Calculated properties

1. decomposition of SiH₂I₂* to SiH₂I* + I* on Ru/Si-terminated RuSi(110) in the CsCl structure type, preloaded with 7.2 Cl/nm², 0.97 nm² cell: harmonic transition-state theory on rev-vdW-DF2 (remark: this method missed its lab check on clean surfaces' barriers; the layer rearranges into a higher form than its reference, and a lower one may exist; an adsorbed state may be short-lived; the surface itself rearranges; only an estimate, as no saddle converged) log10 of the forward rate coefficient in s⁻¹ at 200 °C 9.7, log10 of the forward rate coefficient in s⁻¹ at 300 °C 10.1, log10 of the forward rate coefficient in s⁻¹ at 400 °C 10.4
2. polar Pca2₁ ZrO₂ with cation-site fractions of 6.25% Sc and 6.25% V, stress-free, one quasi-random Zr28Sc2V2O64 cell, uniform polarization reversal with oxygen crossing the cation planes, through Pbcm: PBEsol (remark: the same calculation in r2SCAN+rVV10 missed its lab check; real films switch at far lower fields) forward-switching intrinsic Ec, from the steepest gradient of the energy–polarization path 11.2 MV/cm, backward intrinsic coercive field (maximum-slope estimate from the switching path) 11.9 MV/cm
3. a-HfAl₂O₅, one Kr atom: transition-state theory on r2SCAN+rVV10 (remark: not checked against measurements; a learned potential made the glass; uncertain by an order of magnitude or more; a real film may be far more permeable; in some cells one of the path's saddles is unconfirmed, so the barrier may be too low, or a lower path may be missing) 5-cell median of log₁₀ permeability at 25 °C in the dilute limit, with permeability in mol·m/(m²·s·Pa) -126.6, 5-cell median of log₁₀ permeability at 200 °C in the dilute limit, with permeability in mol·m/(m²·s·Pa) -85.2, 5-cell median of log₁₀ permeability at 400 °C in the dilute limit, with permeability in mol·m/(m²·s·Pa) -64.2
4. bare Pnma-NiSi(010) (shortest cell edge along b), C atom (bonded to H, O and 2 C; one of 4 alike) of intact adsorbed Ti(OiPr)4, coverage 0.44 per nm²: r2SCAN+rVV10 (remark: the thin slab distorts; the surface is metastable, as it has a lower form; partly dissociated, with a bond stretched by over 18%) d_C-H 1.10 Å, d_C-O 1.47 Å, d_C-C 1.51 Å, height relative to the topmost heavy atom of the surface before adsorption 2.5 Å
5. TS-4 in the hydrolysis of SiCN in pure water, modelled as Si-N bond cleavage in the Si(NH₂)₃-N(CH₃)SiH₃ cluster, 3 further explicit waters, in pure water, associative path; at this point: H transfer: B3LYP-D4/C-PCM internuclear distance of the scissile Si–N bond to the leaving group 1.922 Å, magnitude of the unstable-mode frequency 1059 1/cm
6. amorphous oxide of In and Ga in the atomic ratio 1:5, O atom (bonded to 2 Ga at 1.82 Å), defect-free, quenched sample 4: LAK on r2SCAN geometries (remark: such values missed their lab check; a learned potential made the glass) ¹⁷O C_Q -5.96 MHz
7. rhombohedral LaAlO₃ [R3̄c], Ti_{La} defect: r2SCAN Q_Bader(Ti), q = +1 2.28 e, Q_Bader(Ti), q = 0 1.97 e, Q_Bader(Ti), q = -1 1.57 e
8. hexagonal Pd2 Si1 [P6̄2m], nickel impurity atoms dissolved, rich limits set by the pure elements or spontaneous vacancies, ignoring other compounds: RPBE on r2SCAN geometries (remark: not checked against measurements; this route is in doubt) equilibrium interstitial diffusion activation energy Q in the Pd-rich limit, measured from its lowest-energy site 1.99 eV, equilibrium interstitial diffusion activation energy Q in the Si-rich limit, measured from its lowest-energy site 2.61 eV
9. amorphous InGaZnO_x (In/Ga/Zn molar ratio 1/4/1), O atom (neighbours Ga at 1.79 Å (which has 4 O), Ga at 1.88 Å (5 O), Ga at 2.21 Å (5 O); 3.57 Å from the defect) at an O vacancy (charge +2; the missing O was bonded to 1 In, 2 Ga and 1 Zn; nearest metals In at 2.4 Å, Ga at 2.5 Å, Zn at 2.7 Å, Ga at 2.8 Å and Zn at 3.2 Å): LAK ΔSCF on r2SCAN geometries (remark: not checked against measurements; a learned potential made the glass; includes a lasting rearrangement of the glass; without the cell's charged background, about 0.2 eV higher per unit of positive charge) O 1s XPS binding energy shift vs. the mean over O atoms in the defect-free film -0.43 eV
10. hexacoordinate site on the (100) face of ScF₃, ligand transfer F* + HCl → Cl* + HF, which hands Cl to a top Sc atom (originally bonded to 6 F), 1.62 nm² cell: transition-state theory on RPBE//r2SCAN+rVV10 (remark: r2SCAN+rVV10 missed its lab check on barriers; a barrierless path may exist; a higher saddle may lie on the way; a lower path may exist; the products lie above the transition state) log10(rate/s⁻¹) per free site, from the gas at 1 Torr and 150 °C -1.4, log10(rate/s⁻¹) per free site, from the gas at 1 Torr and 250 °C -0.8, log10(rate/s⁻¹) per free site, from the gas at 1 Torr and 350 °C -0.4
11. α-Al₂O₃, (Hf_{Al} + V_{O}) complex, charge -3: r2SCAN net Bader charge of one aluminum atom located 2.9 Å from the centre of the defect 2.50 e, net Bader charge of one oxygen atom located 3.0 Å from the centre of the defect -1.70 e, net Bader charge of one oxygen atom located 3.1 Å from the centre of the defect -1.63 e, net Bader charge of one oxygen atom located 3.2 Å from the centre of the defect -1.71 e, net Bader charge of one oxygen atom located 3.3 Å from the centre of the defect -1.67 e, mean Bader charge on 3 O atoms at 3.5 Å from the defect centre -1.69 e
12. CuAu-I ordered In₀.₅Ga₀.₅As [P4̄m2], Sb_{Ga} defect, an ordered alloy, in its lowest form at each charge: HSE06 (remark: not checked against measurements) formation energy relative to the unstrained crystal at -1.5% hydrostatic volume strain, charge +1, Fermi energy at the valence band edge 120 meV, formation energy relative to the unstrained crystal at +1.5% hydrostatic volume strain, charge +1, Fermi energy at the valence band edge -117 meV, formation energy at -2% (001) biaxial strain relative to the unstrained crystal, charge state +1, Fermi level at the valence band maximum 255 meV, strain-induced shift in formation energy, uniaxial stress along tetragonal [100], -1% strain, q = +1, EF = E_VBM 89 meV, strain-induced shift in formation energy, uniaxial stress along tetragonal [100], +1% strain, q = +1, EF = E_VBM -42 meV
13. α-quartz SiO₂ [P3₂21], Re_{Si} defect, charge 0, spin 1/2, about C2 symmetry, nucleus: O with 1 Si at 1.63 Å and 1 Re at 1.86 Å, 1.86 Å from the atom with the most spin, mean of 2 alike: r2SCAN on HSE06 geometries (remark: in a test radical the isotropic part was over 25% off the all-electron value) isotropic hyperfine parameter a for ¹⁷O -4.80 MHz, ¹⁷O anisotropic HFCC A_aniso (A∥ = A_iso + 2A_aniso) -8.29 MHz
14. monoclinic HfO₂ [P2₁/c], (C_{O} + V_{O}) complex, on the O site with 4 Hf neighbours at a mean 2.20 Å and the O site with 3 Hf neighbours at a mean 2.08 Å, net spin 0 μB at charge +2 and 1 μB at charge +1, in a metastable form at charge +1: DD-r2SCAN (remark: it has rearranged away from the named sites; one charge is never the lowest (negative U); such values missed their lab check) Franck–Condon relaxation energy in charge state +2 after a vertical transition from charge state +1 1.45 eV, Franck–Condon relaxation energy in charge state +1 after a vertical transition from charge state +2 1.19 eV
15. Ga1 N1, Pt_{Ga} defect, charge -1, spin 1, about C3v symmetry, nucleus: Ga with 4 N at 1.93 to 1.95 Å, 6.38 Å from the atom with the most spin, mean of 6 alike: HSE06 site spin magnetisation (Voronoi-cell integration) 0.001 electrons, p-orbital spin population in the atom's PAW sphere 0.001 electrons
16. Pr:ZrO₂ in the antipolar Pbca phase, 18.8 cation% Pr, with compensating V_O on 4.69% of O sites, stress-free, one quasi-random Zr26Pr6O61 cell: HSE06 on r2SCAN+rVV10 geometries (remark: not checked against measurements) total energy relative to monoclinic 12.3 meV per formula unit